DFT results

MgZrO<sub>3</sub> (R-3, rhombohedral), ion: H, by: interstitial, directions: 1 by a learned potential (on structures that it relaxed and DFT didn't) -> lowest barrier to long-range interstitial H migration from a machine-learned interatomic potential 0.628 eV
Ga2Se3 (C2/c) by DFT-r2SCAN -> formation energy from the elements -0.6 eV atom⁻¹ [expt.: Ga2Se3 (cubic, F-43m): formation enthalpy -408.8 kJ/mol (298 K)]
perovskite CdSnO<sub>3</sub> by G₀W₀@r2SCAN -> theoretical E<sub>g</sub>,dir − E<sub>g</sub> (G0W0, no excitonic effects) 0.00 eV
YMgCo<sub>2</sub>Ni<sub>2</sub> (Imm2, orthorhombic) by DFT-r2SCAN -> maximum atomic magnetic moment μ<sub>max</sub> 1.63 Bohr magnetons, magnetisation μ<sub>0M</sub> 0.46 T, magnitude of the spin polarization at the Fermi level 14 %, FM stabilisation energy against the most favourable competing order 33 meV per magnetic atom
HfZr<sub>3</sub>O<sub>8</sub>(112) slab (P-1, triclinic) by band alignment (HSE06, as a correction to r2SCAN) -> ΔE<sub>c</sub> relative to GaAs (HSE06) 1.37 eV, hole barrier height Φ<sub>h</sub> from GaAs (HSE06) 2.56 eV, minimum carrier injection barrier from GaAs at the lowest-energy surface in HSE06 1.37 eV
Mn6AlSi (C2/m), (112) surface by DFT-r2SCAN -> work function 4.4 eV
Cr2P5O16 (P2/c) by DFT-r2SCAN -> crystallographic density D<sub>x</sub> 2.77 g/cc, decomposition energy ΔE<sub>d</sub> (compound minus competing phases) 1 meV per atom, atomization energy per atom 5.33 eV atom⁻¹
YZr<sub>2</sub>N<sub>3</sub>(110) slab (I4/mmm, tetragonal) by DFT-r2SCAN -> r2SCAN-calculated energy of nondissociative adsorption of CH<sub>4</sub> -0.13 eV
Cu3InO6 (Cmmm) by r2SCAN+rVV10 -> maximum atomic magnetic moment μ<sub>max</sub> 0.92 Bohr magnetons, magnetisation μ<sub>0M</sub> 0.00 T, FM stabilisation energy against the most favourable competing order -52 meV per magnetic atom
YAg<sub>4</sub>Al<sub>2</sub> (I4/mmm, tetragonal), neutral vacant Y site by DFT-r2SCAN -> vacancy-induced Δμ<sub>tot</sub> 0.00 Bohr magnetons
K<sub>2</sub>Sn<sub>2</sub>O<sub>3</sub> (I2<sub>1</sub>3, cubic) by DD-RSH-CAM with spin-orbit coupling -> theoretical lowest direct band-to-band transition energy minus band gap in DD-RSH-CAM 0.01 eV
rock-salt ZrC(100) slab (Fm-3m, cubic) by PET-MAD, on structures that it relaxed and DFT didn't (remark: on (100), next to C and Zr) -> H<sub>2</sub> dissociation barrier starting from the gas-phase molecule, with energies and relaxed structures from a machine-learned interatomic potential 0.43 eV, transition-state energy for H<sub>2</sub> dissociation (MLIP energies and geometries) 0.43 eV, E<sub>ads</sub>(dissociated H<sub>2</sub>, adjacent fragments, MLIP//MLIP) 0.09 eV
Bi2SeS2 (R-3m) by r2SCAN+rVV10 -> net magnetization 0.0 μ_B/atom
Sr<sub>5</sub>Ga<sub>6</sub>O<sub>14</sub> (P2<sub>1</sub>/c, monoclinic), As substituting for Ga by the study of a defect (r2SCAN, against HSE06's band edges) -> ΔE<sub>f</sub> of the defect at midgap under optimal growth conditions for its formation 0.41 eV
Sc<sub>2</sub>HfO<sub>5</sub> (Cmc2<sub>1</sub>, orthorhombic) by DFT-r2SCAN -> volume per atom 13 Å3/atom
Ag<sub>2</sub>HgSiO<sub>4</sub> (Fmm2, orthorhombic) by DFT-HSE06 -> volume per atom 15 Å3/atom
Ti6N5 (C2/m) by DFT-r2SCAN -> elongation of the equilibrium morphology 1.03, flatness of the crystal's equilibrium form 1, Wulff area fraction of the main facet family 67 %, weighted surface energy γ̄ (Wulff shape) 1.65 J m-2, ΔE<sub>f</sub> (5 nm particle) -1.695 eV atom⁻¹, particle sphericity from the Wulff construction 0.81
SrHf4N6 (C2/m), neutral N vacancy by DFT-r2SCAN -> vacancy-induced Δμ<sub>tot</sub> 0.00 Bohr magnetons
ZnBe<sub>3</sub>Te<sub>4</sub> (P-43m, cubic) by DFT-HSE06 -> theoretical lowest direct bandgap 2.70 eV, theoretical E<sub>g</sub>^SOC 2.38 eV
PbSb<sub>4</sub>Te<sub>7</sub>(10-12) slab (P-3m1, trigonal) by r2SCAN+rVV10 -> E<sub>surf</sub> 0.4 J m-2
VGe (P213), (201) surface by DFT-r2SCAN -> work function 4.4 eV
Hg<sub>7</sub>Cd<sub>16</sub>OsSe<sub>16</sub>S<sub>8</sub> (P1, triclinic) by DFT-r2SCAN -> maximum atomic magnetic moment μ<sub>max</sub> 0.85 Bohr magnetons, magnetisation μ<sub>0M</sub> 0.00 T, magnitude of the spin polarization at the Fermi level 0.00 %, FM stabilisation energy against the most favourable competing order -9 meV per magnetic atom
BiInS2 (P21/m) by HSE06 with spin-orbit coupling -> theoretical band gap 0.0 eV
Zr<sub>4</sub>Fe<sub>2</sub>N(210) slab (Fd-3m, cubic) by DFT-r2SCAN -> E<sub>surf</sub> 2.2 J m-2
Ca<sub>2</sub>ZnSi<sub>3</sub> (Fmmm, orthorhombic) by DFT-r2SCAN -> volume per atom 21 Å3/atom
Bi<sub>2</sub>Mg<sub>4</sub>O<sub>9</sub> (P-3c1, trigonal), Na interstitial defect by DFT-r2SCAN (remark: may include the filling of a band) -> binding energy of a single interstitial Na atom 0.66 eV, insertion voltage for a single Na atom 0.66 V
YHf<sub>4</sub>N<sub>6</sub> (Cmcm, orthorhombic) by DFT-r2SCAN -> volume per atom 12 Å3/atom
Co<sub>3</sub>RuGa<sub>4</sub> (Pmmm, orthorhombic) by DFT-r2SCAN -> crystallographic density D<sub>x</sub> 9.46 g/cc, decomposition energy ΔE<sub>d</sub> (compound minus competing phases) 28 meV per atom, atomization energy per atom 4.21 eV atom⁻¹, density of states at the Fermi level 0.25 per eV per atom
MgHg<sub>3</sub>S<sub>4</sub>(210) slab (P-43m, cubic) by DFT-r2SCAN -> E<sub>surf</sub> 0.3 J m-2
Cr<sub>2</sub>UO<sub>6</sub> (P-31m, trigonal) by r2SCAN+rVV10 -> net magnetization 0.0 μ_B/atom
Mg3Ag3Au2 (Pmmm) by DFT-r2SCAN -> theoretical band gap 0.0 eV
BaNi<sub>5</sub>B<sub>2</sub>(103) slab (Immm, orthorhombic), non-spin-polarized by DFT-r2SCAN -> work function 3.1 eV